Q: What does ωB97M-V//r2SCAN+rVV10 give for SiMe3(NMe2) adsorbed on diamond(111), with one H on each top C atom (associative (non-dissociative) adsorption at 1.14 nm⁻²) (remark: not checked against measurements)?
A: The E_ads (negative for stable adsorption) is -0.62 eV.

Task: estimate the RPBE//rev-vdW-DF2 result for 1,3-cyclohexadiene adsorbed on Ir(111) precovered with 2.9 PF3 per nm² (1.03 nm² cell, chd: 1,3-cyclohexadiene) (remark: the same calculation in rev-vdW-DF2 missed its lab check on clean surfaces).
Answer: adsorption energy (negative values indicate binding) -0.19 eV and E_ads − E_ads(clean surface), positive if weaker 0.62 eV

Q: What does r2SCAN+rVV10 give for O2 on the fully Ge–H terminated Ge(110) surface (associative (non-dissociative) adsorption at 0.74 nm⁻²) (remark: not checked against measurements; at best metastable, as a reacted form is lower in r2SCAN+rVV10)?
A: The E_ads (negative for stable adsorption) is -0.10 eV.

Q: What does r2SCAN+rVV10//rev-vdW-DF2 give for Ni(CH2CHCH2)2/NiSi2(111) (Si termination, CH3 precoverage 5.2 nm⁻²) (lateral cell area: 1.15 nm²) (remark: the same calculation in rev-vdW-DF2 missed its lab check on clean surfaces)?
A: The adsorption energy (negative values indicate binding) is -1.90 eV and the E_ads − E_ads(clean surface), positive if weaker is 1.27 eV.

Q: What does rev-vdW-DF2//r2SCAN+rVV10 give for MeOH adsorbed on GaN(0001), with three Cl for every four top Ga atoms (associative (non-dissociative) adsorption at 0.95 nm⁻²) (remark: not checked against measurements; the slab has an unscreened polarization field; at best metastable, as a reacted form is lower in r2SCAN+rVV10)?
A: The E_ads (negative for stable adsorption) is -0.38 eV.

Task: estimate the r2SCAN+rVV10//rev-vdW-DF2 result for HCOOH adsorbed on F-precovered Ru(0001) with 11.8 F atoms per nm² (lateral cell area: 1.02 nm²) (remark: the same calculation in rev-vdW-DF2 missed its lab check on clean surfaces).
Answer: adsorption energy (negative values indicate binding) -1.48 eV and E_ads − E_ads(clean surface), positive if weaker -0.46 eV

Task: estimate the r2SCAN+rVV10 result for GaMe3 adsorbed on α-cristobalite SiO2(101) with 4.9 NH2 per nm² (associative (non-dissociative) adsorption at 0.61 nm⁻²) (remark: not checked against measurements; the surface is metastable, as it has a lower form).
Answer: E_ads (negative for stable adsorption) -1.15 eV

Q: What does RPBE//rev-vdW-DF2 give for SiH3Cl adsorbed on the silicon-terminated (112) face of tetragonal MoSi2 already covered with 16.9 fluorine atoms per square nanometer (lateral cell area: 1.24 nm²) (remark: the same calculation in rev-vdW-DF2 missed its lab check on clean surfaces; the surface itself rearranges; the layer has a lower arrangement that the search missed; may include a further rebuilding of the surface)?
A: The adsorption energy (negative values indicate binding) is 0.15 eV and the E_ads − E_ads(clean surface), positive if weaker is 0.01 eV.

Task: estimate the r2SCAN+rVV10//rev-vdW-DF2 result for Ti(N(CH3)2)4 adsorbed on Si-terminated C54-TiSi2(111) precovered with 13.2 H per nm² (lateral cell area: 1.82 nm²) (remark: the same calculation in rev-vdW-DF2 missed its lab check on clean surfaces; the surface itself rearranges; the layer rearranges into a lower form than its reference; the layer has a lower arrangement that the search missed; the search may have missed a lower arrangement of the layer; may include a further rebuilding of the surface).
Answer: adsorption energy (negative values indicate binding) -1.69 eV

Task: estimate the rev-vdW-DF2 result for Si3H8(ads) on (Ni,Si)-terminated NiSi(111) with CO(ads) already present at 8.6 nm⁻² (lateral cell area: 1.16 nm²) (remark: this method missed its lab check on clean surfaces; the surface itself rearranges).
Answer: adsorption energy (negative values indicate binding) -0.45 eV

Task: estimate the ωB97M-V//r2SCAN+rVV10 result for CoCp(CO)2 adsorbed on bare rutile TiO2(110) (associative (non-dissociative) adsorption at 0.87 nm⁻²) (remark: not checked against measurements; depends on the slab's thickness).
Answer: E_ads (negative for stable adsorption) -1.10 eV

Q: What does rev-vdW-DF2 give for CHCNH2 adsorbed on Al/Cu-terminated η2-CuAl(001) (axes b < c < a) (remark: this method missed its lab check)?
A: The adsorption energy (negative values indicate binding) is -2.63 eV and the formation energy (gas-phase references: CH4, NH3, H2) is 2.47 eV.